Calculated properties

the reaction SiH3OH* → SiH2OH* + H* on Mo(111) by RPBE//rev-vdW-DF2 (remark: it probably has a faster way to split) → energy barrier for the surface reaction from the adsorbed initial state 0.02 eV, E_TS relative to the gas-phase reactant -1.07 eV
elementary step CH₃CHCHC* + * → CH₂CHCHC* + H* on Rh(211) by RPBE//rev-vdW-DF2 → energy barrier for the surface reaction from the adsorbed initial state 0.51 eV
the reaction CH3NHCHCH2* → CH3NHCCH2* + H* on Ru(0001) by optB88-vdW//rev-vdW-DF2 (remark: the same calculation in rev-vdW-DF2 missed its lab check) → energy barrier for the surface reaction from the adsorbed initial state 0.36 eV, E_TS relative to the gas-phase reactant -1.61 eV
dissociation of adsorbed MoH into adsorbed Mo and H on Si-terminated tetragonal MoSi₂(112) by RPBE//rev-vdW-DF2 (remark: the barrier may be too low, as DFT didn't follow the whole path) → energy barrier for the surface reaction from the adsorbed initial state 0.71 eV
decomposition of adsorbed Al(CH₃)₂F to adsorbed Al(CH₃)F and adsorbed CH₃ on Al/Ni-terminated NiAl(110) by rev-vdW-DF2 (remark: this method missed its lab check) → energy barrier for the surface reaction from the adsorbed initial state 0.26 eV, E_TS relative to the gas-phase reactant -1.02 eV
reaction HiPr-amd* → iPr-amd* + H* on Ni/Si-terminated NiSi(111), HiPr-amd: N,N'-diisopropylacetamidine, iPr-amd: N,N'-diisopropylacetamidinate by r2SCAN+rVV10//rev-vdW-DF2 (remark: the same calculation in rev-vdW-DF2 missed its lab check) → energy barrier for the surface reaction from the adsorbed initial state 0.64 eV, E_TS relative to the gas-phase reactant -2.03 eV
reaction Ti(N(CH3)2)(NH2)* → Ti(HN(CH3)2)(NH)* on N/Ti-terminated TiN(100) by r2SCAN+rVV10//rev-vdW-DF2 (remark: the same calculation in rev-vdW-DF2 missed its lab check) → energy barrier for the surface reaction from the adsorbed initial state 2.36 eV
dissociation of adsorbed Al(CH₃)₂Cl into Al(CH₃)₂* and Cl* on Al-terminated RuAl(100) by optB88-vdW//rev-vdW-DF2 (remark: the same calculation in rev-vdW-DF2 missed its lab check; the top lies below the separated reactants or products) → energy barrier for the surface reaction from the adsorbed initial state 0.51 eV, E_TS relative to the gas-phase reactant -1.28 eV